With PBEsol on HSE06 geometries, we obtain for a complex of a Si antisite on the Hf site and an O vacancy defect in HfSiO4 [I4_1/amd] (charge -1, spin 1/2, about C1 symmetry, nucleus: O with 1 Si at 1.61 Å and 1 Hf at 2.02 Å, 2.54 Å from the atom with the most spin) a ¹⁷O isotropic hyperfine coupling constant of -19.4 MHz, an axial component of the ¹⁷O hyperfine tensor, (A∥ − A_iso)/2 of -5.32 MHz, a quadrupolar coupling constant χ of oxygen-17 of -2.97 MHz and a Voronoi spin population of the atom of 0.042 electrons.
Calculations on a complex of an O interstitial and an O interstitial in hafnium oxide HfO2 [Pca2_1] (charge -1, spin 1/2, about C1 symmetry, nucleus: O with 1 O at 1.43 Å and 3 Hf at 2.08 to 2.69 Å, part of the defect, 3.0 Å from the atom with the most spin) with HSE06 (remark: this charge is never the stable one; the electron may be partly the host's own) yield a ¹⁷O isotropic hyperfine coupling constant of 0.07 MHz, an axial component of the ¹⁷O hyperfine tensor, (A∥ − A_iso)/2 of -0.36 MHz, a quadrupolar coupling constant χ of oxygen-17 of -17.5 MHz, an asymmetry parameter η of 0.26 and a Voronoi spin population of the atom of 0.000 electrons.